Pt4Ru2Sc3Zr3 (I4/mmm) by r²SCAN (remark: without LO-TO splitting) => maximum zone-center phonon frequency (no LO-TO splitting) 272 1/cm